Q: What does HSE06+D3(BJ) give for As_Se (site 4 of 7) in Mo3VSe7Te (P3m1, no. 156) (1 out of 21)?
A: The density of states within about 0.4 eV of the Fermi energy is 0.115 states/eV per atom, the DOS spin polarization near EF is 12.71 %, the total spin magnetic moment of the cell is 2.58 μ_B and the maximum local spin moment is 1.094 μ_B.

Task: estimate the DFT (PBEsol) result for NbCo3Al2 (P4/mmm, no. 123).
Answer: lowest zone-center optical phonon frequency (negative if imaginary) 136.4 cm⁻¹